{"compound": "unsupported 8-cation-layer HfO2 (-111) slab cleaved from the monoclinic P21/c phase", "system": "clean slab with optimized in-plane lattice vectors, areas as cleaved", "method": "one-shot HSE06 on r2SCAN+rVV10 orbitals and geometries", "remark": "not checked against measurements; the k-mesh can miss a band edge", "ionisation energy (mean of both faces) [eV]": 7.63, "electron affinity (mean of both faces) [eV]": 2.29, "theoretical band gap (counting any surface states) [eV]": 5.34}
{"compound": "InGaZnO4", "space_group": "P2/m", "system": "Al on Ga's site next to a vacancy of In, Ga and Zn ordered in rows, charge -3, on the In site with 6 O at 2.15 to 2.21 Å, atom: In with 6 O at 2.06 to 2.34 Å, 3.2 Å from the defect", "method": "HSE06 ΔSCF on r2SCAN geometries", "remark": "such values missed their lab check, which had only other elements", "core-level In 3d binding-energy shift (relative to the same site in the perfect crystal) [eV]": -1.23, "core-level In 3d binding-energy shift (relative to the mean over In's sites in the perfect crystal) [eV]": -1.26}
{"compound": "bare Au(111)", "system": "ordered monolayer of the carboxylic acid C9H18O2 (R-COOH → RCOO* + ½ H2, R = octyl), 5.49 molecules per nm², 2 per cell", "method": "optB88-vdW on rev-vdW-DF2 geometries", "remark": "this kind of calculation missed its lab check; such changes were mostly too negative; noisy by about 0.05 eV; without the herringbone reconstruction", "change in work function on coating [eV]": -0.96}
{"compound": "dissociation of adsorbed CH3CCH into CH2CCH* and H* on Al-terminated RuAl(100)", "method": "optB88-vdW//rev-vdW-DF2", "remark": "the same calculation in rev-vdW-DF2 missed its lab check", "energy of the transition state relative to the gas-phase reactant [eV]": -0.23}
{"compound": "[ZnI(H2O)5]+ in water", "system": "octahedral, spin multiplicity 1", "method": "B3LYP-D4/C-PCM with no outer waters", "O-H bond length of the most positive H [Å]": 0.971, "zero-point energy [kJ/mol]": 321.3, "coordination number of Zn": 6}
{"compound": "Cu2O(100) slab with 5.6 bridge-bonded OH per nm² (native Cu oxide model)", "system": "MoCl5 adsorbed on a full inhibitor layer of butanethiol (bound by BuSH + OH* → C4H9S* + H2O; 5.6 per nm²), less one molecule per cell,, A = 1.43 nm², P = 10 Pa", "method": "transition-state theory on rev-vdW-DF2//r2SCAN+rVV10", "remark": "not checked against measurements; with estimated vibrations", "log10 of the equilibrium fractional coverage by the intact molecule, ignoring reactions (400 °C)": -7.3}
{"compound": "Rh(111) (clean surface)", "system": "Cl atom (bonded to 3 Rh of the surface) of reacted NbCl5 (split into Cl4Nb (on Rh) and Cl (on Rh)), at a coverage of 1.01/nm²", "method": "PBEsol ΔSCF on r2SCAN+rVV10 geometries", "remark": "not checked against measurements; other products may be lower", "core-level Cl 2p3/2 binding-energy shift (relative to Cl bonded to Nb in gaseous NbCl5, the mean over its unlike such atoms, after adding the adsorbate-free surface's work function) [eV]": -1.82}
{"compound": "the aqueous cleavage of the Si-Ge bond of SiH2(GeH3)-GeH3 (a cluster model of SiGe) by F⁻", "system": "3 further explicit waters, etchant at 1 mol/L, associative path", "method": "ωB97M-V/C-PCM//B3LYP-D4", "remark": "this method missed its lab check; ωB97M-V's barriers for Ge and SiGe are far above those from measured etch rates", "Gibbs energy barrier at 25 °C (largest rise from the reactants or any minimum reached first) [kJ/mol]": 69.3, "log10 of the Eyring rate per bond in s⁻¹ (25 °C, 1 mol/L of etchant)": 0.6}
{"compound": "gas-phase dissociative electron attachment e⁻ + B(O)Me → BMe + O⁻", "method": "PBE0-D3(BJ)//ωB97X-D3(BJ)", "remark": "not checked against measurements", "thermochemical threshold energy at 0 K [eV]": 7.90}
{"compound": "amorphous Al2O3 with 7.2 OH/nm²", "system": "reaction nPrCOOH → C4H7O2* + H* (by O-H scission; nPrCOOH = butanoic acid), A = 1.11 nm², P = 10 Pa", "method": "transition-state theory on HSE06-D3(BJ)//r2SCAN+rVV10", "remark": "r2SCAN+rVV10 missed its lab check on sticking probabilities; one patch of a glass that a learned potential made; the product can fall back, so it assumes a further step that takes 1 s; the slab has a lower form; with estimated vibrations", "log10 of the net rate per site in s⁻¹, ignoring competing reactions (150 °C)": -0.9, "log10 of the net rate per site in s⁻¹, ignoring competing reactions (250 °C)": -1.3, "log10 of the net rate per site in s⁻¹, ignoring competing reactions (350 °C)": -3.4, "log10 of the net rate per site in s⁻¹, ignoring competing reactions (450 °C)": -4.9}
{"compound": "TiSi2", "space_group": "Fddd", "system": "free-standing 1.07 nm thick (001) film, 5-atomic-layer slab with an ordered overlayer of 5.1 H atoms per nm² adsorbed on its upper surface, axes chosen so that a < b < c", "method": "PBEsol on rescaled r2SCAN geometries", "remark": "not checked against measurements", "adsorption energy per H atom (against ½ H2, negative if bound, without zero-point energy) [eV]": -0.25}
{"compound": "acetic acid adsorbed on amorphous SiO2 with 2.1 OSiMe3 and 2.1 OH per nm²", "system": "coverage 0.69 per nm², reacted: C3H7O2 (with CH3 from the surface, on Si)", "method": "ωB97M-V//r2SCAN+rVV10", "remark": "not checked against measurements; one small patch, and a learned potential made the glass; the surface is metastable, as it has a lower form; other products may be lower", "reactive adsorption energy from the gas (negative if exothermic) [eV]": -1.29}